- Si(111), with one H on each top Si atom, then modified (H replaced by F: 2.6 per nm²), recoil ejection of SiF from the surface, kick along the outward normal to the group SiF as a whole, which has 3 Si-Si bonds to the surface and whose Si lies 1.62 Å below the highest atom, 1.15 nm² cell at 0 K: RPBE on r²SCAN geometries (remark: the same calculation in r2SCAN missed its lab check on differences between elements' cohesive energies) rigid separation energy of neutral SiF from the surface (no atoms relaxed) 5.37 eV